Computed values

With DFT (r2SCAN), we obtain for Cd3 In1 Na4 (P-4m2, tetragonal) a ρ_ph(300 K) along the best-conducting direction (r2SCAN, SOC-corrected where applicable) of 18.53 μΩ-cm. With DFT (r2SCAN), we obtain for P1 Pd1 Sr1 (P6_3/mmc, hexagonal) a Fermi velocity (RMS average) of 6.45 10⁵ m/s, an a-axis plasma frequency of 5.85 eV, a b-axis plasma frequency of 5.85 eV and a ħω_p,c of 0.86 eV. With DFT (r2SCAN), we obtain for Ag3 Mg9 Y1 (C2/m, monoclinic) an E_f of -0.14 eV per atom. With r2SCAN+rVV10, we obtain for the (0001) surface of D019 Ti3In (P63/mmc) a surface energy per unit area of 1.80 J/m². With r2SCAN+rVV10, we obtain for paraelectric tin hypothiodiphosphate a ¹¹⁹Sn quadrupole splitting of 0.69 mm/s. Calculations on Ga4 S1 Se3 (P6_3mc, hexagonal) (temperature: 900, carriers: electrons, doping: 19) with DFT (r2SCAN) yield a best-to-worst-axis S²σ ratio at 900 K from AMSET, at the electron concentration that maximizes the best-axis S²σ of 6.3, a maximum n-type thermoelectric figure of merit at 900 K for an assumed κ_L of 1.32, a conduction-band deformation potential of 3.6 eV and an ε_∞ used in AMSET of 6.6. With DFT (r2SCAN), we obtain for I1 S1 Sc1 (Pmmn, orthorhombic) (temperature: 600, carriers: electrons, doping: 19) an electron drift mobility along the second-best axis at T = 600 K from AMSET of 1 cm2/V·s, a relative contribution of polar optical phonons to electron scattering in the pure crystal at 600 K of 94 %, a 1/τ_POP (electrons, pure crystal, 600 K) of 469.4 per ps, an electron mobility at n = 10¹⁹ cm⁻³ and 600 K (AMSET) of 2 cm2/V·s, an electrical conductivity at an electron concentration of 10¹⁹ cm⁻³ and 600 K (AMSET) of 2 S/cm and an AMSET-calculated best-axis power factor (PF) at 600 K, maximized over electron concentration of 26.1 μW/(cm K²). With DFT (r2SCAN), we obtain for Ca6 O8 Pb1 (Fm-3m, cubic) an E_f of -2.79 eV per atom.